Simulation summary

r2SCAN meta-GGA gives O vacancy decorated with 2 F atoms near the amorphous ZrO₂/amorphous Al₂O₃ interface (0.1 Å into the a-Al₂O₃ from interface 1) (remark: one site in one model; a nearby site is lower; a lower state of another sort isn't counted; its depth differs with its charge; not checked against measurements) a total binding energy with respect to 2 isolated F atoms (positive = stable), with the charge state held at 0 of 12.87 eV.